We ran HSE06 on Ge on Y's site next to Ge on Y's site in cubic Y2O3 (space group Ia-3) (charge +1, spin 1/2, on the Y site with 6 O at a mean 2.28 Å and the Y site with 6 O at a mean 2.28 Å, about C1 symmetry, nucleus: O with 3 Y at 2.17 to 2.23 Å, 2.6 Å from the atom with the most spin) (remark: this charge is never the stable one) and found that its PAW-sphere p spin population of the atom is 0.052 electrons.
We ran HSE06 on Zn-on-Si substitutional defect near the amorphous SiO$_{2}$/amorphous InGaZnO$_{4}$ heterointerface (at a depth of 2.3 Å in amorphous SiO$_{2}$ from interface 1, 4-fold coordinated by O) (remark: one site in one model) and found that its net spin magnetic moment in charge state +2 is 2 Bohr magnetons, its nearest-neighbor distance of the Zn atom, to O, charge state +2 is 1.729 Å, its IAO atomic charge of Zn for the defect in charge state +2 is 1.51 e and its largest local magnetic moment by Hirshfeld analysis, on O, charge state +2 is 0.97 Bohr magnetons.
When an ordinary Si-Si bond near the interface between SiO$_{2}$ and Si(001) (model 2) (1.9 Å into the Si from interface 1, total charge +1, reaction: Si-H-Si → Si-Si + H on a nearby anion) is calculated with HISS (remark: one path at one site in one model; the products have a lower arrangement; not checked against measurements), the E$_{TS}$ − E$_{FS}$ is 0.83 eV and the E$_{FS}$ − E$_{IS}$ is 0.84 eV.
When the reaction Al(iPr-amd)(C2H5)2* → Al(iPr-amd)(C2H5)* + C2H5* on Al-terminated NiAl(100) (iPr-amd: N,N'-diisopropylacetamidinate) is calculated with rev-vdW-DF2 (remark: this method puts whole depositions too far uphill; a bond is so stretched that an adsorbate may be little more than its pieces), the reaction energy for separately adsorbed reactants and products is -0.99 eV.